First-principles data

A vacancy–In defect pair (Va(Si)–In(Si)) in diamond cubic Si (charge 0, spin 1/2, about C2h symmetry, nucleus: Si with 3 Si at 2.34 to 2.39 Å and 1 In at 2.86 Å, 3.81 Å from the atom with the most spin, mean of 4 alike) was studied in hybrid DFT (HSE06) (remark: sensitive to the k-mesh; rough, as it's sensitive to the k-mesh; the isotropic part lacks core polarization), where its principal ²⁹Si hyperfine value (smallest in size) equals -37.6 MHz, its principal ²⁹Si hyperfine value (middle in size) equals -38.3 MHz and its principal ²⁹Si hyperfine value (largest in size) equals -57.2 MHz.